Simulation summary

Q: What does DFT (r2SCAN) give for argon trapped by the nickel vacancy in dinickel silicide (Ni2Si) (space group Pnma, No. 62) (energetically most favorable Ni site) (remark: not checked against measurements; the whole cell distorts with the interstitial, so it may depend much on the cell's size; the small cell strains the interstitial, raising its energy; includes the vacancy's move to another kind of site)?
A: The log10 of the vacancies per host atom needed to trap half of the Ar (100 °C) is -41.8, the log10 of the vacancies per host atom needed to trap half of the Ar (400 °C) is -23.2 and the log10 of the vacancies per host atom needed to trap half of the Ar (800 °C) is -14.5.